Interstitial O in NbSi2 in P6222 (most stable site, O next to 2 Si) was studied in DFT (r2SCAN), where its shortest oxygen-silicon distance equals 1.68 Å and its distance from O to the nearest ideal Si lattice site equals 1.29 Å.